Calculated properties

a (11-20)-oriented GaHPRb surface in P3m1 (film thickness 7.9 Å) was studied in LDA (remark: doubtful: it includes the strain energy of another functional's geometry), where its specific surface energy equals 0.55 J/m^2.
CoCrTi2 in P4/mmm was studied in PBEsol+DMFT, where its highest long-lived on-site d-electron moment in the paramagnetic (PM) phase equals 0.546 μB, its largest instantaneous d-shell magnetic moment equals 2.056 μB and its m*/m_band equals 1.436.